Simulation summary

- otherwise hydrogen-terminated Si(110) surface, band of the symmetric Si-Cl stretch of Cl bonded to Si (mixed with the motion of the slab's own bonds; Si-Si stretch of Si bonded to three Cl and Si; the lower in wavenumber of 2 such; one mode per cell) at the reacting site after the step SiCl4(g) → SiCl3* + Cl* (at two bonded surface atoms (bare Si and bare Si)), cell area 1.3 nm²: PBEsol (remark: not checked against measurements; the product may have lower forms; less sure, as it couples to atoms that were held; rough, from few k-points) sum of the two in-plane components of the infrared intensity per cell 7.0 km/mol
- single interstitial Ca atom in a-TiO2, charge state +2, averaged over cells: r²SCAN (remark: a learned potential made the glass) Bader charge of Ca in the initial state of the migration 1.63 e, total spin magnetic moment at the initial NEB endpoint 0.0 Bohr magnetons, minimum Ca–neighbour separation at the beginning of the migration path 2.22 angstrom, strain energy of the amorphous host at the initial state of the hop 1.49 eV
- amorphous HfO2 on an amorphous InGaZn4O7 substrate, O vacancy (charge +2; 2.0 Å into the amorphous InGaZn4O7 from the interface; nearest its centre are O at 0.8 Å, Ga at 1.8 Å and Zn at 2.1 Å) in a stack: PBEsol on HSE06 geometries (remark: atoms' shifts narrowly missed their lab check; one small model of the interface; includes a wider rearrangement of the stack; atoms move off their sites) average initial-state O 1s BE shift due to the defect for 2 atoms 2.9 Å from its center 0.43 eV, defect-induced In 3d core-level binding-energy shift without final-state effects, for an individual atom 3.1 Å from the defect centre 0.56 eV, defect-induced O 1s core-level binding-energy shift without final-state effects, for an individual atom 3.1 Å from the defect centre 0.54 eV, defect-induced Zn 2p core-level binding-energy shift without final-state effects, for an individual atom 3.1 Å from the defect centre 0.09 eV, defect-induced O 1s core-level binding-energy shift without final-state effects, for an individual atom 3.2 Å from the defect centre 0.44 eV, defect-induced O 1s core-level binding-energy shift without final-state effects, for an individual atom 3.3 Å from the defect centre 0.26 eV
- amorphous Ga-Zn oxide (Ga:Zn = 2:1), O atom (bonded to 2 Ga and 2 Zn; to 1 Ga and 2 Zn without the defect; 3.14 Å from the defect) at interstitial H (charge -1; as a hydroxyl; nearest metals Ga at 2.4 Å, Zn at 2.7 Å, Ga at 2.7 Å, Ga at 3.0 Å and Zn at 3.1 Å): LAK on r²SCAN geometries (remark: such values missed their lab check; a learned potential made the glass; metals trap two of the electrons) oxygen-17 quadrupolar coupling C_Q 2.20 MHz
- an O vacancy near the interface of nitrided SiO2 on the polar faces of 4H-SiC, 0.4 Å into the amorphous SiO2 from interface 1, the Si face, (0001), of 4H-SiC against nitrided SiO2, total charge 0, reaction: Si-Si + NH3 → Si-NH2 + H-Si: r²SCAN+rVV10 (remark: one path at one site in one model; an end point may not be fully relaxed; may include a change elsewhere in the stack; not checked against measurements) ETS − E(site⁰) − E(NH3, gas) 0.42 eV, final-state energy on the reaction path, measured from the unreacted neutral site and isolated NH3 -0.92 eV
- amorphous In-Ga-O with In:Ga = 1:2, O atom (bonded to 2 In and 2 Ga; 2.89 Å from the defect) at an O vacancy (charge +2; the missing O was bonded to 1 In and 3 Ga; nearest metals Ga at 1.8 Å, Ga at 2.3 Å, In at 2.8 Å, Ga at 3.2 Å and Ga at 3.5 Å): HSE06 on r²SCAN geometries (remark: such values missed their lab check; a learned potential made the glass) oxygen-17 quadrupolar coupling C_Q 3.37 MHz
- hydroxyl-terminated beta-Ga2O3 (010) surface carrying 5.8 OH/nm² at terminal sites and 5.8 OH/nm² at bridging sites, C atom (in C4H10AlO; bonded to 3 H and C; one of 2 alike) of the adsorbed product of the step O-H* + AlMe2(OiPr) → O-AlMe(OiPr)* + CH4, 0.73 nm⁻² coverage: r²SCAN ΔSCF on r²SCAN+rVV10 geometries (remark: not checked against measurements; the product may have lower forms) C 1s binding energy shift relative to C bonded to 3 H and C in gas-phase AlMe2(OiPr) -0.59 eV, initial-state part of the C 1s shift (relative to C bonded to 3 H and C in gaseous AlMe2(OiPr)) 0.50 eV, final-state (screening) contribution to the C 1s core-level binding-energy shift relative to C bonded to 3 H and C in gaseous AlMe2(OiPr) -1.09 eV
- the reaction SiH3N(CH3)2* → N(CH3)2* + SiH3* on Si-terminated MnP-type RhSi(011) (axes b < a < c) precovered with 10.1 F per nm², 1.58 nm² cell: r²SCAN+rVV10//rev-vdW-DF2 (remark: the same calculation in rev-vdW-DF2 missed its lab check on clean surfaces' barriers; the layer has a lower arrangement that the search missed; the barrier may be far too high, as the path may not begin at the reactant's lowest pose; the surface itself rearranges; counts from the reactant's rearranged layer; the top may be too high, as its layer is in a higher form than the reactant's; may include a further rebuilding of the surface; only an estimate, as no saddle converged; it binds differently on the clean surface; further bonds break past the saddle) TS energy shift, covered minus clean surface, gas-referenced 0.41 eV
- GeO2 glass, reaction Ge-O + HCl → Ge-Cl + H-O of one molecule with one Ge-O bond, local geometry of one site selected for a low transition state: Ge–O 1.75 Å, Ge–O–Ge 119°, 4 O nearest neighbours at the attacked Ge, 2 Ge at the leaving O: rev-vdW-DF2 on r²SCAN+rVV10 geometries (remark: barely checked against measurements; a learned potential made the glass; other bonds change too; probably about 0.2 eV too low, to judge by coupled cluster on molecules; the highest of 3 saddles; a higher saddle may lie on the way) transition state energy ETS (referenced to the free gas and pristine glass) 0.00 eV, transition-state energy above the molecule's lowest state beside the bond 0.44 eV
- Ni [Fm-3m], free-standing 1.2 nm thick (111) film, 6 atomic layers, 300 K, current along [1-21]: r²SCAN on rescaled PBEsol geometries (remark: not checked against measurements) conductance per unit width in the ballistic limit (Fermi energy shifted by -0.2 eV) 21.3 G₀/nm, conductance per unit width in the ballistic limit (Fermi energy shifted by -0.1 eV) 21.6 G₀/nm, conductance per unit width in the ballistic limit (Fermi energy shifted by +0.1 eV) 22.5 G₀/nm, conductance per unit width in the ballistic limit (Fermi energy shifted by +0.2 eV) 23.6 G₀/nm
- hydroxylated monoclinic ZrO2(-111), with 4.5 bridging OH per nm², surface O atom (bonded to 3 Zr, and to Hf of the adsorbate; 0.7 Å below the adsorbate-free surface's top heavy atom) beside intact adsorbed HfCp2Cl2, coverage 0.75 per nm²: r²SCAN+rVV10 (remark: partly dissociated, with a bond stretched by over 18%; at best metastable, as a reacted form is lower; a bond of the surface opens) shortest O–Zr bond length 2.23 angstrom, d_max(O–Zr) 2.46 angstrom, substrate–adsorbate bond distance d(O–Hf) 2.23 angstrom
- amorphous Si2N2O (NH2: 1.7 nm⁻², OH: 3.4 nm⁻², NH: 3.4 nm⁻²), Cl atom (bonded to B; one of 3 alike) of intact adsorbed BCl3, 0.85 nm⁻² coverage: r²SCAN+rVV10 (remark: one small patch, and a learned potential made the glass; the surface is metastable, as it has a lower form; a bond of the surface opens) length of the Cl–B bond 1.95 angstrom, height along the surface normal, measured from the adsorbate-free slab's topmost heavy atom 0.5 angstrom
- cubic GaP, H_i–H_i complex, charge 0, D2d symmetry, local vibrational mode: the highest of 3, mainly a stretch of H-H: r²SCAN deuterium isotope shift of the vibrational frequency in the harmonic approximation (both defect H atoms replaced by D) -1203.1 1/cm, harmonic H/D frequency ratio with both H atoms of the defect replaced by D 1.414
- baddeleyite-type HfO2, Y_Hf–F_O complex, charge -1, spin 1/2, on the O site with 3 Hf at a mean 2.08 Å, about C1 symmetry, nucleus: Y with 6 O at 2.15 to 2.33 Å and 1 F at 2.24 Å, part of the defect, 4.22 Å from the atom with the most spin: HSE06 (remark: hardly checked against measurements for such a metal; the isotropic part lacks core polarization) ⁸⁹Y hyperfine A-tensor eigenvalue of smallest magnitude 0.01 MHz, ⁸⁹Y HFC principal value (middle in magnitude) 0.04 MHz, largest-magnitude principal value of the ⁸⁹Y hyperfine tensor 0.09 MHz
- near-interfacial O_i defect in an a-Al2O3/a-In3GaZn2O8 stack, 2.2 Å inside amorphous Al2O3 from interface 1, 1×Al + 1×In + 1×O bonding in charge state +2, 2×Al + 1×In in charge state -2: HISS (remark: one site in one model; the defect moves or rebonds away from this site; not converged with the cell's size; its depth differs with its charge; the same calculation in HSE06 missed its lab check) U_eff (q = -1) 0.24 eV
- N at the transition state for diffusion into the stepped Mo(321) surface, end states: most stable surface site and most stable subsurface site down to 2.15 Å, moving atom: the most weakly adsorbed of 3 N per cell (5.4 nm⁻²), others remain adsorbed: rev-vdW-DF2 (remark: a whole plane shifted sideways, so it may depend on the slab's size; the highest saddle may be that of a move along the surface; the saddle leads to a state with another adatom moved) ν⊥(N) (lower of two modes perpendicular to the path, fixed host) 362 1/cm, N vib. freq. (fixed host, higher of 2 modes ⊥ to path) 615 1/cm